Simulation summary

compound; space group; theory; result
Cd1 Mg2 O5 Zn2; Imm2, No. 44; r²SCAN; mean distance from Cd to its 4 nearest neighbours 2.196 Å
Cd1 Hg6 Se4 Te8 Zn5; Fmm2, No. 42; r²SCAN; mean distance from Cd to its 4 nearest neighbours 2.810 Å
Cd5 Mg1 S2 Se4; Cm, No. 8; HSE06; mean distance from Cd to its 4 nearest neighbours 2.629 Å
Mg4CdHg5Te10; C2; HSE06; "mean distance from Cd to its 4 nearest neighbours 2.840 Å; mean distance from Hg to its 4 nearest neighbours 2.842 Å"
Cd1 Mg5 Se6; C2/m, No. 12; r²SCAN; "mean distance from Cd to its 4 nearest neighbours 2.807 Å; mean distance from Mg to its 4 nearest neighbours 2.741 Å"
Be1 Cd2 Mg3 S3 Te3; Cm, No. 8; r²SCAN; "mean distance from Cd to its 4 nearest neighbours 2.633 Å; mean distance from Mg to its 4 nearest neighbours 2.667 Å"
Cd1 Hg2 S3 Se1 Zn1; Pm, No. 6; PBEsol; "mean distance from Cd to its 4 nearest neighbours 2.527 Å; mean distance from Zn to its 4 nearest neighbours 2.378 Å"
Ag1 Cd1 In2 Na1 S6 Zn1; Pm, No. 6; PBEsol; "mean distance from Cd to its 4 nearest neighbours 2.519 Å; mean distance from Zn to its 4 nearest neighbours 2.348 Å"
Be2 Cd1 S4 Te4 Zn5; Cm, No. 8; HSE06; "mean distance from Cd to its 4 nearest neighbours 2.599 Å; mean distance from Zn to its 4 nearest neighbours 2.499 Å"
Mg3Zn2CdSe3Te3; Cm; PBEsol; "mean distance from Cd to its 4 nearest neighbours 2.745 Å; mean distance from Zn to its 4 nearest neighbours 2.573 Å"
Zn3Cd3S2SeTe3; Cm; HSE06; "mean distance from Cd to its 4 nearest neighbours 2.677 Å; mean distance from Zn to its 4 nearest neighbours 2.570 Å"
Cd5 S2 Se1 Te3 Zn1; Cm, No. 8; HSE06; "mean distance from Cd to its 4 nearest neighbours 2.704 Å; mean distance from Zn to its 4 nearest neighbours 2.608 Å"
Cs2BaCd2S4; C2/m; r²SCAN; mean distance from Cd to its 4 nearest neighbours 2.603 Å
Hg2ZnCd3S2Se4; P1; HSE06; mean distance from Cd to its 4 nearest neighbours 2.613 Å
Ag6 Cd1 Hg2 S6 Se6 Sn3; P1, No. 1; HSE06; mean distance from Cd to its 4 nearest neighbours 2.620 Å
ordered Zn0.375Cd0.625Te; P1, No. 1; PBEsol; mean distance from Cd to its 4 nearest neighbours 2.812 Å